Cu2Ni2Ru (space group No. 166) / SevenNet-0 (machine-learned potential) / lowest ω_opt(Γ) (< 0 if imaginary): 60.66 cm^-1
HfGeSi2O8 (space group Cmm2) / TM (remark: doubtful: it includes the strain energy of another functional's geometry) / heat of formation: -2.64 eV atom⁻¹
Sr3As2P (space group No. 189) / MACE-MPA-0 (machine-learned potential) / shear modulus (VRH average): 25.21 GPa / Hill-averaged Young's modulus: 63.04 GPa / elastic stiffness c11: 68.13 GPa / elastic stiffness c12: 28.86 GPa / elastic stiffness c13: 23.99 GPa / elastic stiffness c33: 90.65 GPa
HfSSe (space group No. 8) / vdW-DF3-opt2 / heat of formation: -1.56 eV atom⁻¹
SrBaSeTe (space group No. 160) / PET-OMAD-S (machine-learned potential) / heat of formation: -1.88 eV atom⁻¹
Mo3W5N8 (space group C2/m) / r²SCAN / heat of formation: -0.36 eV atom⁻¹
IrKS2 (space group No. 166), neutral Ir monovacancy (V_Ir), 28-atom cell / r²SCAN / average nearest-neighbor outward relaxation at the defect site: 0.243 Å / maximum host-atom displacement: 0.245 Å
Ca2IrGaO6 (space group C2/m) / GGA-PBEsol / DOS within ~0.4 eV of E_F: 0.487 states/eV per atom / spin polarization P close to the Fermi level: -24.00 % / largest on-site spin moment: 0.867 μ_B